Simulation summary

formula  system  theory  remark  O 1s XPS binding energy shift (initial-state approximation) referenced to the mean of all O sites in the defect-free film [eV]  initial-state O 1s core-level shift (CLS) from the same atom's binding energy in the pristine structure [eV]
a-InGaZnO4 (cooling rate 270 K/ps)  O atom (bonded to 2 In and 1 Ga; 3.17 Å from the defect) at an O vacancy holding one H (charge -1; as H on metal; the missing O was bonded to 2 In and 1 Ga; nearest metals In at 1.8 Å, Ga at 2.1 Å, In at 2.4 Å, In at 3.5 Å and Ga at 3.5 Å)  r2SCAN  not checked against measurements; a learned potential made the glass; it may ionize in a larger cell; metals trap two of the electrons, and in HSE06 such forms are almost never as stable as charge +1; without the cell's charged background, about 0.2 eV higher per unit of positive charge; with the core hole its sign may differ  -0.02  0.05